Simulation summary

amorphous Ta33Nb30Ti25Ga12 oxide
functional: r²SCAN+rVV10
remark: a learned potential made the glass
optical relative permittivity ε_opt: 4.40
static dielectric constant: 19.2

amorphous Zn16.7Sn10.7Ge7.2Al5.2O60.2
functional: r²SCAN+rVV10
remark: a learned potential made the glass
optical relative permittivity ε_opt: 3.79
static dielectric constant: 13.1